Calculated properties

clean, distorted cubic TaN(100) surface, N atom (bonded to 2 N, and to Ta of the surface) of intact adsorbed benzotriazole, coverage 0.65 per nm² | r²SCAN+rVV10 (remark: the thin slab distorts; the surface is metastable, as it has a lower form) | d_min(N–N) 1.44 Å | longest N-N bond distance 1.51 Å | length of the N-Ta bond to the substrate 2.11 Å | vertical distance above the highest heavy atom of the adsorbate-free surface 1.3 Å